First-principles data

crystal	space group	case	functional	remark	energy of formation [eV]
Pb3Si2C3	-	neutral C vacancy (site 1 of 3) in a sheet, 32-atom cell, from the pure elements	PBEsol	doubtful: it includes the strain energy of another functional's geometry	-1.97
Al3N2P	#44	neutral Li interstitial defect (Li_i), 30-atom simulation cell, with respect to the elemental phases	PBE	-	0.97
Hf3Zr2N5 (hafnium zirconium nitride)	#166	neutral Zr-site vacancy (V_Zr), 30-atom simulation cell, with respect to the elemental phases	PBEsol	doubtful: it includes the strain energy of another functional's geometry	3.47
ZrTiO4	Pnc2	neutral Ti-on-Zr antisite, 24-atom cell, from the pure elements	optB88-vdW	doubtful: it includes the strain energy of another functional's geometry	1.24